Simulation summary

[r²SCAN] stannite CuZn2InSe4: u_rms,∥c(Se, 298 K) = 0.100 Å, square root of the mean-square displacement (MSD) of Se along an axis normal to c at 298 K = 0.100 Å
[r²SCAN] NaErO2 (R-3m): u_rms,∥c(Na, 298 K) = 0.095 Å, square root of the mean-square displacement (MSD) of Na along an axis normal to c at 298 K = 0.114 Å, u_rms,∥c(Er, 298 K) = 0.078 Å, square root of the mean-square displacement (MSD) of Er along an axis normal to c at 298 K = 0.056 Å, u_rms,∥c(O, 298 K) = 0.080 Å, square root of the mean-square displacement (MSD) of O along an axis normal to c at 298 K = 0.073 Å